1. Si<sub>6</sub>C<sub>5</sub>Ge (Cm, No. 8), under +4.5% shear between [100] and [010]: DFT (PBE) mean nearest-neighbour distance 1.930 angstrom, minimum first-shell coordination distance d<sub>min</sub> of Si 1.859 angstrom, maximum first-shell bond length around silicon 2.030 angstrom
2. TaNbAsP (Cm, No. 8), +2.4% uniaxial deformation along [010], cell otherwise fixed: r2SCAN meta-GGA mean nearest-neighbour distance 2.575 angstrom, minimum first-shell coordination distance d<sub>min</sub> of P 2.530 angstrom, maximum first-shell bond length around phosphorus 2.588 angstrom
3. Zn2PI (Cm), on the lattice of Mn2PI: DFT (PBE) mean nearest-neighbour distance 2.540 angstrom, average Zn-site bond length (3 nearest neighbors) 2.476 angstrom
4. ScBi<sub>2</sub>FeO<sub>6</sub> (R3, No. 146), under +4.5% shear between [11-20] and [0001]: DFT (PBEsol) (remark: not the ground state) mean nearest-neighbour distance 2.045 angstrom, minimum first-shell coordination distance d<sub>min</sub> of Bi 2.249 angstrom, maximum first-shell bond length around bismuth 2.559 angstrom
5. As2ScB3N6 (P3m1), on the lattice of As2AlB3N6: PBE+D3(BJ) mean nearest-neighbour distance 1.742 angstrom, average Sc-site bond length (3 nearest neighbors) 1.981 angstrom
6. BiSbSeTe<sub>2</sub>, sheet, strained +0.5% along both in-plane axes: DFT (PBEsol) mean nearest-neighbour distance 2.967 angstrom, vertical height h between the lowest and highest atoms 7.260 angstrom, minimum first-shell coordination distance d<sub>min</sub> of Te 2.983 angstrom, maximum first-shell bond length around tellurium 3.223 angstrom
7. PbSnSSe (R3m, No. 160), (0001) plane strained biaxially by +2%, remaining dimensions unchanged: DFT (PBEsol) mean nearest-neighbour distance 2.962 angstrom, minimum first-shell coordination distance d<sub>min</sub> of Pb 2.989 angstrom, maximum first-shell bond length around lead 3.070 angstrom
8. CdMg<sub>2</sub>ZnTe<sub>4</sub> (P-42m, No. 111), +2% uniaxial deformation along [100], cell otherwise fixed: DFT (PBEsol) mean nearest-neighbour distance 2.721 angstrom, minimum first-shell coordination distance d<sub>min</sub> of Te 2.668 angstrom, maximum first-shell bond length around tellurium 2.828 angstrom